Simulation summary

## unsupported 8-cation-layer (011) slab cleaved from ferroelectric o-HfO2 (Pca21), polar axis along c, clean surfaces
r²SCAN+rVV10 results
remark: not checked against measurements; it may have no barrier to the lower form; only metastable
cation interlayer distance d_1,2, counted from the positive polar face: 1.337 Å
cation interlayer distance d_2,3, counted from the positive polar face: 2.024 Å
cation interlayer distance d_3,4, counted from the positive polar face: 1.702 Å
cation interlayer distance d_4,5, counted from the positive polar face: 2.039 Å
cation interlayer distance d_5,6, counted from the positive polar face: 1.480 Å
cation interlayer distance d_6,7, counted from the positive polar face: 2.045 Å